gas-phase reaction Cr(CO)5(NMe3) → Cr(CO)4(NMe3) + CO by r²SCAN-D4//PBE0-D3(BJ) (remark: this method missed its lab check) → bond dissociation enthalpy at 298 K 159.7 kJ/mol
the gas-phase reaction Si(iBu)(OMe)3 → Si(OMe)3 + iBu by ωB97M-V//PBE0-D3(BJ) → bond dissociation enthalpy at 298 K 402.9 kJ/mol, Gibbs energy of reaction at 298 K and 1 bar 341 kJ/mol, Gibbs energy of reaction at 500 K and 1 bar 298 kJ/mol, Gibbs energy of reaction at 700 K and 1 bar 255 kJ/mol
gas-phase reaction Zr(NMe2)(OiPr)3 → Zr(NMe2)(OiPr)2 + OiPr by CCSD(T)//PBE0-D3(BJ) (remark: not checked against measurements) → bond dissociation enthalpy at 298 K 484.7 kJ/mol
the gas-phase reaction SiCp(NMe2)3 → Si(NMe2)3 + Cp by PBE0-D3(BJ) (remark: not checked against measurements) → bond dissociation enthalpy at 298 K 303.7 kJ/mol, reaction entropy at 298 K and 1 bar 225 J/(mol K)
the gas-phase reaction RuCl2 → RuCl + Cl by PBE0-D3(BJ) (remark: not checked against measurements; spin-orbit coupling is treated only roughly) → bond dissociation enthalpy at 298 K 402.9 kJ/mol, reaction entropy at 298 K and 1 bar 125 J/(mol K)
gas-phase reaction MoCl(NMe2)4 → Mo(NMe2)4 + Cl by ωB97M-V//PBE0-D3(BJ) (remark: the functionals disagree widely) → bond dissociation enthalpy at 298 K 278.8 kJ/mol, Gibbs energy of reaction at 298 K and 1 bar 244 kJ/mol, Gibbs energy of reaction at 500 K and 1 bar 222 kJ/mol, Gibbs energy of reaction at 700 K and 1 bar 199 kJ/mol
the gas-phase reaction Zr(iPr)Cl3 → ZrCl3 + iPr by r²SCAN-D4//PBE0-D3(BJ) (remark: not checked against measurements) → bond dissociation enthalpy at 298 K 242.6 kJ/mol
gas-phase reaction GeCl(OH)3 → GeCl(OH)2 + OH by CCSD(T)//PBE0-D3(BJ) (remark: not checked against measurements) → bond dissociation enthalpy at 298 K 435.2 kJ/mol